DFT results

GFN1-xTB (tight binding) predicts that ordered MoS1.25Se0.75 (P3m1, #156) (+2.4% equibiaxial strain in (0001)) (remark: doubtful: it relaxed to a cell whose proportions differ from the given one's by over 8%) has a volume of 19.5 Å³/atom.